Calculated properties

When Hf5Si2N3 (R-3m) is calculated with PET-OMat-S (machine-learned potential) (remark: without LO-TO splitting), the highest phonon wavenumber at q = 0 (without LO–TO splitting) is 526 cm-1. We ran MACE-MPA-0 (machine-learned potential) on In2CuCoNi2 (P3m1) (remark: without LO-TO splitting) and found that its highest phonon wavenumber at q = 0 (without LO–TO splitting) is 216 cm-1. When Ag3Ti (P4/nmm) is calculated with PET-MAD-S 1.6 (machine-learned potential) (remark: without LO-TO splitting), the highest phonon wavenumber at q = 0 (without LO–TO splitting) is 316 cm-1. We ran PET-OMat-S (machine-learned potential) on Cr4WV (Pmma) (remark: without LO-TO splitting) and found that its highest phonon wavenumber at q = 0 (without LO–TO splitting) is 428 cm-1. We ran DFT-r2SCAN on SnCuPd2 (P4/mmm) (P = 6 GPa) (remark: without LO-TO splitting) and found that its highest phonon wavenumber at q = 0 (without LO–TO splitting) is 219 cm-1. We ran rVV10 on C14H12F12I2N2 (P-1) (P = 6 GPa) (remark: without LO-TO splitting) and found that its highest phonon wavenumber at q = 0 (without LO–TO splitting) is 3133 cm-1. When VTaO4 (Pmc21) is calculated with DFT-r2SCAN (remark: without LO-TO splitting), the highest phonon wavenumber at q = 0 (without LO–TO splitting) is 789 cm-1. When BiCdBaBr (P4/nmm) is calculated with DFT-r2SCAN (remark: without LO-TO splitting), the highest phonon wavenumber at q = 0 (without LO–TO splitting) is 145 cm-1. We ran PET-OMat-S (machine-learned potential) on CdSrPBr (R3m) (remark: without LO-TO splitting) and found that its highest phonon wavenumber at q = 0 (without LO–TO splitting) is 249 cm-1. We ran DFT-PBEsol on ZnHg2CdTe4 (R3m) (remark: without LO-TO splitting) and found that its highest phonon wavenumber at q = 0 (without LO–TO splitting) is 179 cm-1. We ran MACE-MPA-0 (machine-learned potential) on InFeRh4Al2 (P4/mmm) (remark: not the ground state; without LO-TO splitting) and found that its highest phonon wavenumber at q = 0 (without LO–TO splitting) is 299 cm-1. When Au3Ni3Mn2 (Pmmm) is calculated with DFT-HSE06 (remark: doubtful; without LO-TO splitting), the highest phonon wavenumber at q = 0 (without LO–TO splitting) is 218 cm-1. We ran DFT-PBEsol on TlLi2AsS4 (I-42m) (remark: without LO-TO splitting) and found that its highest phonon wavenumber at q = 0 (without LO–TO splitting) is 394 cm-1. When NiHf4 (Ibam) is calculated with PET-OMat-S (machine-learned potential) (remark: without LO-TO splitting), the highest phonon wavenumber at q = 0 (without LO–TO splitting) is 235 cm-1. We ran DFT-HSE06 on Ti3RuNb2 (P63/mmc) (remark: without LO-TO splitting) and found that its highest phonon wavenumber at q = 0 (without LO–TO splitting) is 402 cm-1. We ran SevenNet-0 (machine-learned potential) on NiTi4 (I4/m) (remark: without LO-TO splitting) and found that its highest phonon wavenumber at q = 0 (without LO–TO splitting) is 200 cm-1.